Simulation summary

Crystal  Case  Theory  Remark  Result
TiN(111), with a full layer of F in the places of the next N  reaction F* + Hf(NMe2)4 → NMe2* + HfF(NMe2)3 (Hf(NMe2)4 = tetrakis(dimethylamido)hafnium), 0.93 nm² cell  r²SCAN+rVV10  not checked against measurements; the gaseous product is hardly bound there; the product isn't quite the equation's  reaction energy from the separated reactants to the adsorbed products 0.72 eV
disordered RuO2 layer on Ru(0001), with 3.8 OH per nm² (a model of ruthenium's native oxide)  reaction Ru(acac)3 → C15H20O6Ru* + H* (by C-H scission; Ru(acac)3 = tris(acetylacetonato)ruthenium), 1.57 nm² cell  optB88-vdW//r²SCAN+rVV10  r2SCAN+rVV10 missed its lab check on barriers; its electronic state is in doubt; one patch of a glass that a learned potential made  activation energy from the adsorbed state 1.25 eV; ETS relative to the separated reactants -0.54 eV
AlN(0001), with NH2 on three in four of the top Al atoms and NH3 on the rest, carrying the product of Mo(cht)(CO)3 → Mo(cht)(CO)2* + CO  H2 adsorbed, cell footprint 1.00 nm²  ωB97M-V//r²SCAN+rVV10  not checked against measurements; the polar slab has an unscreened field  molecular ΔE_ads (negative for binding) -0.10 eV
W(110) surface covered by half a monolayer of oxygen on triply coordinated sites in a (2×1) pattern  bis(ethylcyclopentadienyl)ruthenium adsorbed on a full inhibitor layer of aniline (bound by aniline → C6H6N* + ½ H2; 3.5 per nm²), 1.70 nm² surface unit cell, gas-phase pressure of 10 Pa  transition-state theory on r²SCAN+rVV10  not checked against measurements; with estimated vibrations  log10 θeq of the intact molecule at 250 °C, neglecting reactions -9.7
α-cristobalite SiO2(101) slab terminated with NH2 at 4.9 groups/nm²  reaction Ru(tmm)(CO)3 → Ru(tmm)(CO)2* + CO (Ru(tmm)(CO)3 = tricarbonyl(trimethylenemethane)ruthenium), cell footprint 1.63 nm²  HSE06-D3(BJ)//r²SCAN+rVV10  r2SCAN+rVV10 missed its lab check on barriers; a lower path may exist; the slab has a lower form; the surface is metastable, as it has a lower form  activation energy from the adsorbed state 1.64 eV; ETS relative to the separated reactants 1.03 eV
amorphous Si3N4 with surface densities of 4.3 NH2 and 4.3 NH per nm²  reaction C4H11O3Si* + H2O → Si(nBu)(OH)3 + OH* at a full inhibitor layer of butyltrihydroxysilane (bound by Si(nBu)(OH)3 + NH2* → SiC4H11O3* + NH3; 3.4 per nm²), cell footprint 1.16 nm²  r²SCAN+rVV10  this method missed its lab check on layers' densities and losses; its edge-sharing tetrahedra may be unusually reactive; one patch of a glass that a learned potential made; the slab has a lower form  activation energy from the adsorbed state 1.70 eV; ETS relative to the separated reactants 1.17 eV; reaction energy from the separated reactants to the adsorbed products 0.03 eV; reaction energy to the fully separated products, referenced to the separated reactants 1.29 eV; energy required to desorb the gaseous product 1.26 eV
pristine Ru(0001)  reaction Cu(dmap)2 → Cu(dmap)* + dmap* (Cu(dmap)2 = bis(1-dimethylamino-2-propoxo)copper), 1.57 nm² surface unit cell, gas-phase pressure of 10 Pa  transition-state theory on optB88-vdW//r²SCAN+rVV10  r2SCAN+rVV10 missed its lab check on sticking probabilities; a higher saddle may lie on the way; the adsorbed molecule has a nearly broken bond; the product can fall back, so it assumes a further step that takes 1 s; with estimated vibrations  log10(r_net / s⁻¹) per site at 150 °C, competing reactions neglected -0.6; log10(r_net / s⁻¹) per site at 250 °C, competing reactions neglected 1.8; log10(r_net / s⁻¹) per site at 350 °C, competing reactions neglected 1.8; log10(r_net / s⁻¹) per site at 450 °C, competing reactions neglected 1.4
O-Ru(C5H5)*-bearing amorphous TiO2 (4.1 OH per nm²) from O-H* + Ru(C5H5)2 → O-Ru(C5H5)* + C5H6  reaction Ru(C5H5)* + H2 → RuH* + CpH, 1.46 nm² surface unit cell, gas-phase pressure of 10 Pa  transition-state theory on r²SCAN+rVV10  not checked against measurements; a higher saddle may lie on the way; a structure isn't fully relaxed; includes a rearrangement of the surface; one patch of a glass that a learned potential made; the adsorbed and transition states count from slightly different forms of the surface; the reference surface relaxed to a lower form; with estimated vibrations  log10(r_net / s⁻¹) per site at 150 °C, competing reactions neglected -28.7; log10(r_net / s⁻¹) per site at 250 °C, competing reactions neglected -21.9; log10(r_net / s⁻¹) per site at 350 °C, competing reactions neglected -17.4; log10(r_net / s⁻¹) per site at 450 °C, competing reactions neglected -14.1
Si(100)-(2×1), with one NH2 and one H on each dimer, and every NH2 on the same side of the row  reaction N-H* + RuO4 → N-RuO3(OH)*, 1.18 nm² cell  r²SCAN+rVV10  -  length of the H-O bond created by the reaction, measured in the product 0.97 Å; length of the Ru-N bond created by the reaction, measured in the product 2.19 Å
ZnO(0001) (wurtzite, hydroxylated, bridging OH 5.6/nm²)  reaction O-H* + Hf(NEtMe)4 → O-Hf(NEtMe)3* + HNEtMe (Hf(NEtMe)4 = tetrakis(ethylmethylamido)hafnium), 1.08 nm² surface unit cell, gas-phase pressure of 10 Pa  transition-state theory on optB88-vdW//r²SCAN+rVV10  r2SCAN+rVV10 missed its lab check on sticking probabilities; crowded by its periodic images; includes a rearrangement of the surface; other bonds change too; the polar slab has an unscreened field; with estimated vibrations  log10(r_net / s⁻¹) per site at 150 °C, competing reactions neglected 4.1; log10(r_net / s⁻¹) per site at 250 °C, competing reactions neglected 4.1; log10(r_net / s⁻¹) per site at 350 °C, competing reactions neglected 4.0; log10(r_net / s⁻¹) per site at 450 °C, competing reactions neglected 4.0
amorphous HfO2 with 6.7 OH per nm², carrying the product of O-H* + MoCp2H2 → O-MoH(C5H5)2* + H2  reaction MoH(C5H5)2* + H2 → MoH2(C5H5)* + CpH, 1.19 nm² cell, gas at 10 Pa  transition-state theory on optB88-vdW//r²SCAN+rVV10  not checked against measurements; a lower path may exist; one patch of a glass that a learned potential made; the reference surface relaxed to a lower form; with estimated vibrations  log10 k_fwd (k_fwd in s⁻¹, adsorbed reactant) at 250 °C -4.1
hydroxylated rutile-type SnO2(110) with 4.7 μ1-OH and 4.7 μ2-OH per nm²  reaction O-H* + MoO2Cl2 → O-MoO2Cl* + HCl, 1.29 nm² surface unit cell, gas-phase pressure of 10 Pa  transition-state theory on ωB97M-V//r²SCAN+rVV10  r2SCAN+rVV10 missed its lab check on sticking probabilities; sensitive to the slab's thickness  Arrhenius Ea of the reaction from the adsorbed state at 250 °C 0.67 eV; log10 k_fwd (k_fwd in s⁻¹, adsorbed reactant) at 250 °C 6.9; log10 of the reverse rate constant in s⁻¹ at 250 °C 9.6; log10 of the fraction of impinging molecules that react at 250 °C -1.3
amorphous Al2O3 surface bearing 7.2 OH groups per nm²  reaction O-H* + MoF6 → O-MoF5* + HF at a full inhibitor layer of ethanol (bound by EtOH + OH* → C2H5O* + H2O; 5.4 per nm²), less one molecule per cell,, 1.11 nm² surface unit cell, gas-phase pressure of 10 Pa  transition-state theory on rev-vdW-DF2//r²SCAN+rVV10  not checked against measurements; one patch of a glass that a learned potential made; the slab has a lower form; with estimated vibrations  log10 k_fwd (k_fwd in s⁻¹, adsorbed reactant) at 400 °C 3.4
Si0.5Ge0.5(100)-(2×1), with one H on each dimer atom  reaction Si-H* + MoOCl4 → Si-Cl* + MoHOCl3, 1.22 nm² cell, gas at 10 Pa  transition-state theory on HSE06-D3(BJ)//r²SCAN+rVV10  r2SCAN+rVV10 missed its lab check on sticking probabilities; a higher saddle may lie on the way; a lower path may exist; an electron probably moves on adsorption; its electronic state is in doubt; one random arrangement of the alloy  log10 k_fwd (k_fwd in s⁻¹, adsorbed reactant) at 250 °C 6.4
4H-SiC(0001), with one H on each top Si atom  reaction Si-H* + MoF6 → Si-MoF5* + HF, 0.98 nm² cell  HSE06-D3(BJ)//r²SCAN+rVV10  r2SCAN+rVV10 missed its lab check on barriers; an electron probably moves on adsorption; its electronic state is in doubt; on the hexagonally stacked one of this polytype's two terraces  activation energy from the adsorbed state 2.20 eV
pristine Co(0001)  reaction MoCl5 → MoCl5* (between the inhibitors) at a full inhibitor layer of ethanol (bound by EtOH → C2H5O* + ½ H2; 5.4 per nm²), cell footprint 1.47 nm²  optB88-vdW//r²SCAN+rVV10  not checked against measurements; its electronic state is in doubt; the inhibitors move aside, over an unknown barrier; the top may be a constrained point on the way into the layer  ETS relative to the separated reactants -1.24 eV
hydroxylated monoclinic ZrO2(-111), with 4.5 bridging OH per nm², carrying the product of O-H* + MoCp2H2 → O-MoH2(C5H5)* + CpH  reaction MoH2(C5H5)* + H2 → MoH3* + CpH, 1.33 nm² cell, gas at 10 Pa  transition-state theory on HSE06-D3(BJ)//r²SCAN+rVV10  not checked against measurements; the saddle covers only part of the step  Arrhenius Ea of the reaction from the adsorbed state at 250 °C 0.54 eV; log10 k_fwd (k_fwd in s⁻¹, adsorbed reactant) at 250 °C 5.2; log10 of the reverse rate constant in s⁻¹ at 250 °C 10.5; log10 of the fraction of impinging molecules that react at 250 °C -14.2
bare WC(0001), ending in W  reaction Hf(NMe2)4 → C8H23HfN4* + H* (by C-H scission; Hf(NMe2)4 = tetrakis(dimethylamido)hafnium) at a full inhibitor layer of aniline (bound by aniline → C6H6N* + ½ H2; 3.4 per nm²), less one molecule per cell,, 0.88 nm² cell, gas at 10 Pa  transition-state theory on optB88-vdW//r²SCAN+rVV10  not checked against measurements; the layer has a lower form; with estimated vibrations  log10 of the reverse rate constant in s⁻¹ at 250 °C 8.6; log10 of the fraction of impinging molecules that react at 250 °C -1.8
amorphous MoO3 slab with a surface OH density of 4.1 per nm², modeling the native oxide on molybdenum  reaction O-[C3H9Si]* + Ru(EtCp)2 → O-Ru(EtCp)* + [C3H9Si]EtCp (Ru(EtCp)2 = bis(ethylcyclopentadienyl)ruthenium) at a full inhibitor layer of (dimethylamino)trimethylsilane (bound by SiMe3(NMe2) + H* → SiC3H9* + C2H7N; 2.7 per nm²), less one molecule per cell,, 1.46 nm² surface unit cell, gas-phase pressure of 10 Pa  transition-state theory on optB88-vdW//r²SCAN+rVV10  not checked against measurements; a lower path may exist; a structure isn't fully relaxed; from a constrained structure, not a true saddle; its electronic state is in doubt; one patch of a glass that a learned potential made; with estimated vibrations  log10 k_fwd (k_fwd in s⁻¹, adsorbed reactant) at 250 °C -43.4
bare Cu(111)  reaction Ru(EtCp)(dmpd) → C14H19Ru* + H* (by C-H scission; Ru(EtCp)(dmpd) = (2,4-dimethylpentadienyl)(ethylcyclopentadienyl)ruthenium) at a full inhibitor layer of aniline (bound by aniline → C6H6N* + ½ H2; 5.4 per nm²), less one molecule per cell,, 1.48 nm² cell, gas at 10 Pa  transition-state theory on rev-vdW-DF2//r²SCAN+rVV10  not checked against measurements; a structure isn't fully relaxed; a surface atom is drawn up, over an unknown barrier; from a constrained structure, not a true saddle; the final products' energy is unknown; with estimated vibrations  log10(r_net / s⁻¹) per site at 150 °C, competing reactions neglected -31.5; log10(r_net / s⁻¹) per site at 250 °C, competing reactions neglected -25.7; log10(r_net / s⁻¹) per site at 350 °C, competing reactions neglected -21.7
Cu2O(100) with 5.6 bridging OH per nm² (a model of copper's native oxide), carrying the product of O-H* + Mo(NtBu)2(NMe2)2 → O-Mo(NtBu)2(NMe2)* + HNMe2  H2 adsorbed, cell footprint 1.43 nm²  transition-state theory on rev-vdW-DF2//r²SCAN+rVV10  not checked against measurements  log10 of the molecular desorption rate constant in s⁻¹ at 450 °C 13.2
amorphous WO3 with 4.1 OH per nm² (a model of tungsten's native oxide), carrying the product of O-H* + Ru(acac)2(CO)2 → O-Ru(acac)(CO)2* + Hacac  reaction Ru(acac)(CO)2* + H2 → RuH(CO)2* + Hacac, 1.46 nm² surface unit cell, gas-phase pressure of 10 Pa  transition-state theory on optB88-vdW//r²SCAN+rVV10  not checked against measurements; a lower path may exist; one patch of a glass that a learned potential made; the precursor's own reaction is doubtful  log10(r_net / s⁻¹) per site at 150 °C, competing reactions neglected -15.6; log10(r_net / s⁻¹) per site at 250 °C, competing reactions neglected -12.2; log10(r_net / s⁻¹) per site at 350 °C, competing reactions neglected -9.9; log10(r_net / s⁻¹) per site at 450 °C, competing reactions neglected -8.2
pristine Mo(110)  reaction C9H13O3Si* + H2 → SiPh(OMe)3 + H* at a full inhibitor layer of trimethoxy(phenyl)silane (bound by SiPh(OMe)3 → SiC9H13O3* + ½ H2; 1.3 per nm²), cell footprint 1.54 nm²  r²SCAN+rVV10  this method missed its lab check on layers' densities and losses; a barrierless path may exist  activation energy from the adsorbed state 0.37 eV; ETS relative to the separated reactants -0.01 eV; highest energy barrier from a minimum lying on the path itself 1.58 eV